Within r2SCAN meta-GGA, Sr4Ag7S8 (P3m1, #156) is found to have a volume per atom of 23.1 Å³/atom.
Within r2SCAN meta-GGA, ScHfN (Cmmm, #65) is found to have a volume per atom of 15.4 Å³/atom.
Within r2SCAN meta-GGA, SrHf2Ta2N5 (R-3m) is found to have a volume per atom of 12.1 Å³/atom.
Within r2SCAN meta-GGA, Rb4Hf2B7N7F12 (P3) is found to have a volume per atom of 15.4 Å³/atom.
Au2Hg (Cmcm) was studied in r2SCAN+D4, where its volume per atom equals 19.9 Å³/atom.
YAu4 (I4/m, #87) was studied in r2SCAN meta-GGA, where its volume per atom equals 19.1 Å³/atom.
Within r2SCAN+rVV10, Li4Al2SbTe2I3 (P-4m2, #115) is found to have a volume per atom of 30.5 Å³/atom.
Within HSE06 hybrid DFT, AgGeH2SI3 (Cc) is found to have a volume per atom of 32.5 Å³/atom.
Within r2SCANh, Ga16AlSn7O39F (Pm, #6) is found to have a volume per atom of 11.6 Å³/atom.
Within r2SCAN meta-GGA, Lu2Sc3O7 (Cm, #8) is found to have a volume per atom of 11.6 Å³/atom.
Li2MgHf2N4 (Pm) was studied in r2SCAN meta-GGA, where its volume per atom equals 11.2 Å³/atom.
Within r2SCAN+U, Ba2Sr2Ni8V8O31F (P1, #1) is found to have a volume per atom of 12.1 Å³/atom.
Co8Ge7B (Pm, #6) was studied in r2SCAN meta-GGA, where its volume per atom equals 12.6 Å³/atom.
NiTi(PO4)2 (Pnnm, #58) was studied in r2SCAN+U, where its volume per atom equals 10.8 Å³/atom.
Within r2SCANh, Cd7InP16 (P1, #1) (ISPIN = 1) is found to have a volume per atom of 23.4 Å³/atom.
Within r2SCAN meta-GGA, CoNi2Cu4 (I4/mmm, #139) is found to have a volume per atom of 11.1 Å³/atom.